Calculated properties

We ran hybrid DFT (HSE06) on the (001) facet of barium lanthanum selenide (Ba2La2Se5) (Cmce) (terminated by a half-occupied layer of Ba2Se, with LaSe2 beneath, from the bulk band edges) and found that its ionization potential is 4.46 eV.
We ran hybrid DFT (HSE06) on the (100) facet of calcium molybdenum oxide (Ca3Mo2O7) (Cc) (O-terminated, with Ca beneath, from the bulk band edges) and found that its ionization potential is 2.95 eV.